First-principles data

PBEsol+SOC predicts that P substituting for S (next to 6 Ca) in trigonal Ca2MgS3 (space group P-3m1) (substitution level 1/12) (remark: doubtful: the moment doesn't fit the electron count, so bands are partly filled on this k-mesh) has a M_tot per cell of 0.881 μB, a maximum local spin moment of 0.249 μB and a maximum absolute site-resolved orbital moment m_orb of 0.001 μB.
vdW-DF2 gives Lu substituting for Sc in monoclinic Cu2O4Sc (space group C2/c) (substitution level 1/4) a M_tot per cell of 3.528 μB.
AM05 gives Sb substituting for Se in orthorhombic Cd3S2Se2Zn (space group Cmm2) (substitution level 1/8) (remark: doubtful: the moment doesn't fit the electron count, so bands are partly filled on this k-mesh) a M_tot per cell of 0.853 μB and a maximum local spin moment of 0.187 μB.
r²SCAN predicts that Pd substituting for Ir (site 1 of 3) in trigonal AgCuIr3Ru5 (space group P3m1) (dopant: Pd, 11.1%) (remark: doubtful) has a M_tot per cell of 3.714 μB.
r²SCAN gives Na substituting for Sr in tetragonal strontium hafnate (space group I4/mcm) (substitution level 1/6) a M_tot per cell of 1 μB and a maximum local spin moment of 0.096 μB.
MS0 gives Si substituting for Bi (site 3 of 3) in monoclinic Bi3InS6 (space group Cm) (substitution level 1/9) (remark: doubtful) a M_tot per cell of 0.253 μB and a maximum local spin moment of 0.033 μB.
r²SCAN gives a neutral Rb monovacancy in tetragonal CaMgRb2Sb2 (space group P-4m2) (24 atoms per supercell) a M_tot per cell of 1 μB and a maximum local spin moment of 0.141 μB.
r²SCAN gives W substituting for Ta in CuTa2O6 (space group Immm) (1 in 8) a M_tot per cell of 3 μB and a maximum local spin moment of 0.554 μB.
GGA-PBEsol predicts that a neutral Mn monovacancy in rhombohedral AlCr3Mn2S8 (space group R-3m) (28 atoms per supercell) (remark: doubtful: the moment doesn't fit the electron count, so bands are partly filled on this k-mesh) has a M_tot per cell of 3.221 μB and a maximum local spin moment of 3.814 μB.
DFT-LDA gives Pb substituting for Al (site 2 of 6) in rhombohedral Al6As7B (space group R3m) (substitution level 1/24) (remark: doubtful) a M_tot per cell of 0.000 μB and a maximum local spin moment of 0.000 μB.
r2SCAN+D4 gives Ga substituting for Zn in orthorhombic Mg2S2SeZn (space group Cmc21) (substitution level 1/8) a M_tot per cell of 1 μB and a maximum local spin moment of 0.271 μB.
GGA-PBEsol predicts that Cd substituting for Si in Ba3SiO5 (space group I4/mcm) (1 in 4) has a M_tot per cell of 2 μB and a maximum local spin moment of 0.279 μB.
r²SCAN gives Sb substituting for Si in high-pressure clinoenstatite (MgSiO3) (space group C2/c) (1 in 12) a M_tot per cell of 1 μB and a maximum local spin moment of 0.217 μB.
HSE gives a neutral Si monovacancy in orthorhombic Ba3OSi (space group Imma) (30 atoms per supercell) (remark: doubtful) a M_tot per cell of 0.250 μB and a maximum local spin moment of 0.032 μB.
EV93 gives Nb substituting for W in Pb2CoWO6 (space group C2/m) (1 in 4) (remark: not the ground state) a M_tot per cell of 13 μB and a maximum local spin moment of 2.746 μB.
BEEF-vdW predicts that Al substituting for Hg in rhombohedral HgK2P2Rb2 (space group R-3m) (substitution level 1/4) (remark: doubtful: the moment doesn't fit the electron count, so bands are partly filled on this k-mesh) has a M_tot per cell of 0.750 μB and a maximum local spin moment of 0.018 μB.
r²SCAN gives Sc substituting for Zn (site 2 of 2) in Zn3Ta2O8 (space group C2/c) (1 in 6) a M_tot per cell of 1 μB.
DFT-LDA gives Ta substituting for W in tetragonal sodium tungstate (space group I41/amd) (substitution level 1/4) a M_tot per cell of 1 μB and a maximum local spin moment of 0.224 μB.
rev-vdW-DF2 gives a neutral As monovacancy (site 1 of 2) in trigonal Al2AsSb (space group P3m1) (32 atoms per supercell) (remark: doubtful: the moment doesn't fit the electron count, so bands are partly filled on this k-mesh) a M_tot per cell of 0.752 μB and a maximum local spin moment of 0.037 μB.
r²SCAN predicts that Ge substituting for In in tetragonal indium phosphate (space group I41/amd) (substitution level 1/6) has a M_tot per cell of 1 μB and a maximum local spin moment of 0.277 μB.
ωB97X predicts that a neutral Tl vacancy (10-fold site) in Tl3CoCl5 (space group I4/mcm) (36-atom cell) has a M_tot per cell of 13 μB.
GGA-PBEsol predicts that Ni substituting for vanadium in tetragonal O6Ta2V (space group P42/mnm) (substitution level 1/4) (remark: not the ground state; doubtful: the moment doesn't fit the electron count, so bands are partly filled on this k-mesh) has a M_tot per cell of 9.667 μB and a maximum local spin moment of 1.898 μB.
LDA+U gives P substituting for O (site 1 of 3) in eta-uranium(VI) oxide (substitution level 1/24) a M_tot per cell of 1 μB and a maximum local spin moment of 0.742 μB.
GGA-PBEsol gives Pb substituting for Ga in monoclinic Ga2O7Si2 (space group P21/c) (substitution level 1/8) a M_tot per cell of 0.967 μB and a maximum local spin moment of 0.173 μB.